Relaxed structures from a DFT study of Al(CH3)2 adsorbed on Mo(111)

They can include metastable forms and reference structures, such as a clean host or a free molecule. Learned potentials proposed many of the starting structures, and made any amorphous part.

A slab (AlC2H6Mo84), relaxed in rev-vdW-DF2 with the first 42 atoms held:
93
Lattice="11.7814 0 0 -5.8907 10.203 0 0 0 27.5" pbc="T T F"
Mo 9.257 0.486 6
Mo 1.683 1.943 6
Mo 5.891 3.401 6
Mo -1.683 4.859 6
Mo 2.525 6.316 6
Mo 6.732 7.774 6
Mo -0.841 9.231 6
Mo 6.732 0.972 6.909
Mo -0.841 2.429 6.909
Mo 3.366 3.887 6.909
Mo 7.574 5.344 6.909
Mo 0 6.802 6.909
Mo 4.208 8.26 6.909
Mo -3.366 9.717 6.909
Mo 0 0 7.818
Mo 4.208 1.458 7.818
Mo 8.415 2.915 7.818
Mo 0.842 4.373 7.818
Mo 5.049 5.83 7.818
Mo -2.525 7.288 7.818
Mo 1.683 8.745 7.818
Mo 9.257 0.486 8.727
Mo 1.683 1.943 8.727
Mo 5.891 3.401 8.727
Mo -1.683 4.859 8.727
Mo 2.525 6.316 8.727
Mo 6.732 7.774 8.727
Mo -0.841 9.231 8.727
Mo 6.732 0.972 9.636
Mo -0.841 2.429 9.636
Mo 3.366 3.887 9.636
Mo 7.574 5.344 9.636
Mo 0 6.802 9.636
Mo 4.208 8.26 9.636
Mo -3.366 9.717 9.636
Mo 0 0 10.545
Mo 4.208 1.458 10.545
Mo 8.415 2.915 10.545
Mo 0.842 4.373 10.545
Mo 5.049 5.83 10.545
Mo -2.525 7.288 10.545
Mo 1.683 8.745 10.545
Mo 9.252 0.486 11.466
Mo 1.683 1.943 11.452
Mo 5.893 3.401 11.467
Mo -1.688 4.864 11.468
Mo 2.53 6.318 11.47
Mo 6.735 7.769 11.47
Mo -0.84 9.228 11.468
Mo 6.733 0.968 12.402
Mo -0.846 2.426 12.387
Mo 3.369 3.887 12.39
Mo 7.569 5.345 12.405
Mo -0.004 6.796 12.399
Mo 4.208 8.251 12.4
Mo -3.368 9.706 12.392
Mo 4.207 1.455 13.282
Mo 8.423 2.916 13.29
Mo 0.829 4.378 13.256
Mo 5.035 5.822 13.301
Mo -2.53 7.304 13.301
Mo 1.681 8.733 13.293
Mo 5.877 10.196 13.253
Mo 1.66 1.942 14.154
Mo 9.267 0.467 14.275
Mo 5.899 3.392 14.293
Mo -1.676 4.877 14.279
Mo 2.492 6.277 14.288
Mo 6.711 7.797 14.292
Mo -0.84 9.243 14.295
Mo 6.768 0.961 15.02
Mo -0.838 2.425 15.024
Mo 3.346 3.86 15.049
Mo 7.573 5.351 15.021
Mo -0.005 6.791 15.033
Mo 4.203 8.252 15.029
Mo -3.385 9.74 15.053
Mo 4.207 1.458 15.742
Mo 8.422 2.917 15.738
Mo 5.045 5.817 15.746
Mo -2.53 7.297 15.749
Mo 1.682 8.727 15.74
Mo 11.745 0.014 15.858
Mo 0.792 4.354 15.853
Al 1.613 1.945 16.792
C 0.563 0.503 18.039
C 1.19 3.666 18.038
H 1.68 4.668 17.987
H -5.244 9.594 17.991
H -0.423 0.783 18.451
H 0.176 3.769 18.463
H 1.319 0.754 18.807
H 1.809 3.153 18.8
